Computed values

NiIrZnSn in F-43m, no. 216 by r2SCAN meta-GGA => mean atoms-in-molecules (AIM) basin volume for Ni 12.3 Å³, mean atoms-in-molecules (AIM) basin volume for Ir 20.1 Å³, mean atoms-in-molecules (AIM) basin volume for Zn 11.0 Å³, mean atoms-in-molecules (AIM) basin volume for Sn 14.9 Å³
YMnRuP2 in I-4m2, no. 119 by r2SCAN meta-GGA => mean atoms-in-molecules (AIM) basin volume for Y 14.3 Å³, mean atoms-in-molecules (AIM) basin volume for Mn 10.9 Å³, mean atoms-in-molecules (AIM) basin volume for Ru 17.1 Å³, mean atoms-in-molecules (AIM) basin volume for P 17.3 Å³